Task: estimate the BEEF-vdW, with its ensemble's spread result for orthorhombic calcium chloride in Pnnm.
Answer: formation energy per atom -2.6 eV/atom
Experimentally, it has a formation enthalpy of -795 kJ/mol (298.15 K).

Q: What does LAK give for L12 FeNi3 in Pm-3m?
A: The lattice parameter a is 3.590 Å.
When FeNi3 (Pm-3m) is measured, a = 3.54 Å (L1_2).

Q: What does HSE06+D3 give for zinc-blende gallium phosphide in F-43m?
A: The bulk modulus is 95 GPa.
In the lab, GaP (F-43m) shows a bulk modulus of 88.7 GPa (zincblende).

Q: What does HSEsol give for hcp chromium monohydride?
A: The C33 is 179 GPa, the C44 is 76.8 GPa and the C66 is 86.5 GPa.